a-InGaZnO₄ (cooling rate 270 K/ps), O atom (bonded to 2 In and 1 Ga; 3.47 Å from the defect) at an O vacancy holding one H (charge -1; as H on metal; the missing O was bonded to 2 In and 2 Zn; nearest metals Zn at 1.9 Å, In at 2.0 Å, In at 2.5 Å, Zn at 2.8 Å and In at 3.5 Å) | r²SCAN (remark: such values missed their lab check; a learned potential made the glass; metals trap two of the electrons, and in HSE06 such forms are almost never as stable as charge +1; includes a lasting rearrangement of the glass) | C_Q(¹⁷O) 5.65 MHz | ηQ 0.35